Task: estimate the PBEsol result for AlHgCdCuS₄ in I-4, no. 82.
Answer: hole effective mass (harmonic mean over directions) 0.320 m0, Hill shear modulus 24.37 GPa, Young's modulus (Voigt–Reuss–Hill average) 65.84 GPa, stiffness matrix element C11 94.38 GPa, stiffness matrix element C12 64.02 GPa and stiffness matrix element C13 63.87 GPa

Task: estimate the PBEsol result for GaIn₃ScN₅ in Imm2, no. 44.
Answer: hole effective mass (harmonic mean over directions) 0.613 m0, Hill shear modulus 53.85 GPa, Young's modulus (Voigt–Reuss–Hill average) 143.8 GPa, ν_H 0.335 and polycrystalline longitudinal elastic wave velocity v_l 5.957 km s⁻¹

Task: estimate the HLE17 result for Ta₂O₅ in C2/m, no. 12.
Answer: hole effective mass (harmonic mean over directions) 1.450 m0

Q: What does r2SCAN give for Ga₅InPAs₅ in P1, no. 1?
A: The hole effective mass (harmonic mean over directions) is 0.127 m0 and the ΔE_mix vs. Cm Ga₆PAs₅ and Cm In₆PAs₅ is 15.08 meV/atom.

Task: estimate the mBEEF result for TaSe₂H in R3m, no. 160.
Answer: hole effective mass (harmonic mean over directions) 0.992 m0

Q: What does r2SCAN+SOC give for K2MnH6 in Fm-3m (remark: doubtful)?
A: The hole effective mass (harmonic mean over directions) is 2.469 m0.

Q: What does PBEsol give for CaPb4Te4Se in I4/m?
A: The hole effective mass (harmonic mean over directions) is 0.176 m0 and the ΔE_mix vs. I4/m CaPb₄Te₅ and I4/m CaPb₄Se₅ is 9.320 meV/atom.

Q: What does PBEsol+D3(BJ) give for HgBeS₂ in I-42d, no. 122?
A: The hole effective mass (harmonic mean over directions) is 0.468 m0.

Task: estimate the r2SCAN result for VY₂AsO₈ in I-4m2, no. 119 (remark: doubtful).
Answer: hole effective mass (harmonic mean over directions) 3.796 m0

Task: estimate the r2SCAN result for KRb3Li4Te4 in I4mm (remark: doubtful).
Answer: hole effective mass (harmonic mean over directions) 0.855 m0

Task: estimate the rVV10 result for a sheet of Y2CI2 in P-3m1 (2 layers).
Answer: hole effective mass (harmonic mean over directions) 0.361 m0

Q: What does mBEEF give for CrRbSe₂ in P-3m1, no. 164?
A: The hole effective mass (harmonic mean over directions) is 0.673 m0 and the largest on-site spin moment is 3.250 μB.